- quartz (O2Si) (space group P3_121), +2% biaxial strain in the (0001) plane, other dimensions held: PBE+D3(BJ) energy relative to the unstrained cell 2.557 meV/atom, mean in-plane stress, positive in tension 1.708 GPa
- fluorite-type Al2Au, +1% uniaxial strain along [111]: DFT (PBEsol) (remark: without LO-TO splitting) top optical phonon 263 cm⁻¹
- Br2MnO2Ti (space group Pmm2), -1% biaxial strain in the (001) plane: rev-vdW-DF2 longest distance from O to its first shell of neighbours 2.095 Å, strain normal to the (001) plane 0.841 %
- ordered VS0.25Se0.25Te1.5, 2D sheet: PBE+D3(BJ) density of states within about 0.2 eV of the Fermi level 0.635 states/eV per atom, spin polarisation near the Fermi level -19.25 %, largest spin moment on one atom 0.936 μB
- BN, 2D sheet: LAK energy of formation -1.38 eV per atom
- full-Heusler AlFe2Nb: DFT (PBE) theoretical smallest direct gap 0.270 eV
- ordered Ga0.6Al0.4N (space group R3m), +1.5% biaxial strain in the (0001) plane: DFT (r2SCAN) hole mass (harmonic mean over directions) 0.577 m_e, energy relative to the unstrained cell 7.236 meV/atom, mean in-plane stress, positive in tension 6.983 GPa
- PtSO (space group R3m), on the lattice of NiSO: PBE+D3(BJ) (remark: doubtful) mean electronic relative permittivity 14.80